Calculated properties

| formula | space group | system | theory | result |
|---|---|---|---|---|
| In6TeSe2S3 | P3m1 | -1% uniaxial strain along [11-20] | rev-vdW-DF2 | energy relative to the unstrained cell 0.518 meV/atom; uniaxial stress, positive in tension -0.548 GPa |
| ε-In2S3 | - | +5.4% shear strain between [11-20] and [1-100] | PET-MAD-S 1.6 (machine-learned potential) | energy relative to the unstrained cell 5.446 meV/atom; shear stress 1.473 GPa |
| Ti2PdNi3Al2 | P3m1 | -1% uniaxial strain along [1-100] | PET-OMAD-S (machine-learned potential) | energy relative to the unstrained cell 0.777 meV/atom; uniaxial stress, positive in tension -1.832 GPa |
| ZnAu2PdY4 | R-3m | +2% uniaxial strain along [11-20], other dimensions held | PET-OMat-S (machine-learned potential) | energy relative to the unstrained cell 3.198 meV/atom; uniaxial stress, positive in tension 2.200 GPa |
| In8As7Sb | P-4m2 | +2.4% biaxial strain in the (001) plane | r2SCAN | energy relative to the unstrained cell 6.920 meV/atom; mean in-plane stress, positive in tension 1.606 GPa |
| PbMn2Cl6 | P-31m | +2% uniaxial strain along [0001], other dimensions held | PET-OMat-S (machine-learned potential) | energy relative to the unstrained cell 1.329 meV/atom; uniaxial stress, positive in tension 0.789 GPa |
| 87R-SiC | - | +2.4% biaxial strain in the (0001) plane | PET-OMAD-S+D3(BJ) (machine-learned potential) | energy relative to the unstrained cell 20.48 meV/atom; mean in-plane stress, positive in tension 12.81 GPa |
| CuAuK2Se2 | C2/m | +1.5% biaxial strain in the (010) plane | r2SCAN | energy relative to the unstrained cell 2.269 meV/atom; mean in-plane stress, positive in tension 0.826 GPa |